{"compound": "Mo2Te3Se", "space_group": "P-6m2", "method": "r2SCAN+rVV10", "compression modulus [GPa]": 42}